Computed values

Ba3Ti3O8 (space group No. 164) / r2SCAN / total magnetic moment per atom 0.0 μB per atom
BaPt2O4 (space group No. 2) / r2SCAN / total magnetic moment per atom 0.0 μB per atom
Tl4HfS4 (space group No. 9) / PBE / total magnetic moment per atom 0.0 μB per atom
H6Si2O (space group Imm2) / PBE / total magnetic moment per atom 0.0 μB per atom
Si3O5(OH)2 (space group No. 15) / r2SCAN+rVV10 / total magnetic moment per atom 0.0 μB per atom
Tl2Hg3S4 (space group No. 5) / r2SCAN+rVV10 / total magnetic moment per atom 0.0 μB per atom
LiBeH3 (space group No. 4) / r2SCAN / total magnetic moment per atom 0.0 μB per atom
güggenite (Cu2MgO3) / r2SCAN / total magnetic moment per atom 0.0 μB per atom
InAcTe2 (space group No. 225) / r2SCAN / total magnetic moment per atom 0.0 μB per atom
MnIr3Pt2Cu2 (space group P4mm) / r2SCAN / total magnetic moment per atom 0.0 μB per atom
MnNi3CuZn (space group No. 5) / r2SCAN / total magnetic moment per atom 0.9 μB per atom
Cs3RbO2 (space group No. 166) / r2SCAN / total magnetic moment per atom 0.0 μB per atom
LuInS3 (space group P63mc) / r2SCAN+rVV10 / total magnetic moment per atom 0.0 μB per atom
YTiGe (space group P4/nmm) / r2SCAN / total magnetic moment per atom 0.2 μB per atom
Ba4PbO5 (space group No. 79) / r2SCANh / total magnetic moment per atom 0.0 μB per atom
NaCuMnSe2 (space group No. 11) / r2SCAN / total magnetic moment per atom 0.0 μB per atom
Na2CuInBr6 (space group No. 146) / r2SCAN+rVV10 / total magnetic moment per atom 0.0 μB per atom
RbTlBi2O4 (space group C2) / r2SCAN / total magnetic moment per atom 0.0 μB per atom
LuNbO4 (space group P4/nbm) / r2SCAN+U / total magnetic moment per atom 0.0 μB per atom
Li2TiO3 (space group No. 36) / HSE06 / total magnetic moment per atom 0.0 μB per atom
Fe3O2(SO4)2 (space group P-1) / r2SCAN+U / total magnetic moment per atom 0.3 μB per atom
CuCdCl4·4H2O (space group No. 2) / r2SCAN+rVV10 (remark: the magnetic order is undecided) / total magnetic moment per atom 0.0 μB per atom
SnSe (space group No. 198) / PBE / total magnetic moment per atom 0.0 μB per atom
Al2O2ClF (space group No. 11) / r2SCAN+rVV10 / total magnetic moment per atom 0.0 μB per atom
wurtzite-stannite Cu2MgSiSe4 / r2SCAN+rVV10 / total magnetic moment per atom 0.0 μB per atom
BaLaCr2O6 (space group P4/mmm) / r2SCAN+U / total magnetic moment per atom 0.0 μB per atom
FeCoAs (space group No. 189) / PBE / total magnetic moment per atom 0.7 μB per atom
K2PdS2 (space group Immm) / optB86b-vdW / total magnetic moment per atom 0.0 μB per atom
Ag3BS3 (space group No. 146) / r2SCANh / total magnetic moment per atom 0.0 μB per atom
Sc3Ti2Si3 (space group No. 193) / PBE / total magnetic moment per atom 0.0 μB per atom
SnReF8 (space group No. 123) / HSE06 / total magnetic moment per atom 0.0 μB per atom
Ba2LaTi2O7 (space group No. 139) / r2SCAN (remark: the magnetic order is undecided) / total magnetic moment per atom 0.0 μB per atom